When InWO4 (Cmmm) is calculated with GW (G0W0 from r2SCAN), the calculated lowest direct bandgap is 2.04 eV, the absolute energy difference between the majority- and minority-spin VBMs is 2.65 eV, the absolute energy difference between the majority- and minority-spin CBMs is 0.20 eV, the QP weight at the VBM is 0.75 and the spectral weight of the quasiparticle peak at the CBM is 0.78.
When ZrSe2I2 (C2/m, No. 12) is calculated with HSE06, the calculated lowest direct bandgap is 1.94 eV, the calculated Eg^SOC is 1.75 eV and the calculated Eg^dir (with SOC) is 1.81 eV.